DFT results

According to r2SCAN meta-GGA, a carbon–beryllium defect pair (C_O–Be_Ga) in monoclinic gallium oxide (+3 charge state, on the gallium site coordinated by 6 O at 1.94 to 2.07 Å and the oxygen site coordinated by 4 Ga at 1.87 to 2.07 Å) (remark: such values missed their lab check) has an initial-state O 1s core-level binding energy shift relative to the pristine crystal for an atom 4.0 Å from the defect center of 1.02 eV. According to r2SCAN meta-GGA, an O atom (bonded to 4 In; to 3 In without the defect; 3.18 Å from the defect) at an O vacancy (charge 0; the missing O was bonded to 4 In; nearest metals In at 1.9 Å, In at 2.2 Å, In at 2.3 Å, In at 2.7 Å and In at 3.9 Å) in amorphous multicomponent oxide with In, Ga and Zn cations in a mole ratio of 4:1:1 (remark: not checked against measurements; a learned potential made the glass; with the core hole its sign may differ) has an initial-state O 1s core-level binding energy shift relative to the O average in the defect-free film of 0.19 eV and an O 1s BE shift (initial state only, same atom, defective minus pristine) of 0.09 eV.